Simulation summary

formula, space group, system, theory, remark, result
V3Se4, C2/m, "(20-1) slab, Se-terminated, with VSe beneath", r²SCAN, -, surface energy σ 0.36 J m⁻²
Ga0.923B0.077N, F-43m, configurationally random alloy, r²SCAN, -, formation energy from the elements -0.63 eV atom⁻¹
tetragonal lanthanum vanadate, I4_1/amd, "Dy_La defect, in the growth limit that most favours this defect", r2SCAN with HSE06 band edges, -, defect formation energy of the 0 charge state for E_F at the valence band edge 0.38 eV
silver ditungstate, P-1, O_i defect, HSE06, -, (2+/+) double donor level above the valence band 0.05 eV; (2+/+) double donor level below the conduction band 2.80 eV; (+/0) donor level above the valence band 0.33 eV; donor ionization energy (+/0) 2.52 eV; acceptor ionization energy (0/-) 0.99 eV; (0/-) acceptor level below the conduction band 1.86 eV
ordered Ge0.5Si0.5O2, I-4, "(112) slab, O-terminated, with GeSi beneath, from the bulk band edges", HSE06, -, E_vac − E_VBM 9.81 eV
VCu2RbS4, Ama2, "F_S defect, Wyck. 4b, frac. coords. 0.25 0.3 0.51", r2SCAN with HSE06 band edges, further charges may be stable, photoluminescence linewidth at 300 K for recombination of a conduction-band electron with the defect in charge state +1 0.31 eV
Sr0.7Ba2.3V2O8, R-3m, configurationally random alloy, HSE06, -, computed band gap 5.35 eV
double perovskite MgLa2GeO6, -, V_Ge defect, r2SCAN with HSE06 band edges, further charges may be stable, unpaired-electron count n_unp at a net charge of +4 0.00; unpaired-electron count n_unp at a net charge of +3 1; unpaired-electron count n_unp at a net charge of +2 0.00; unpaired-electron count n_unp at a net charge of 0 0.00; unpaired-electron count n_unp at a net charge of -2 0.00; unpaired-electron count n_unp at a net charge of -3 1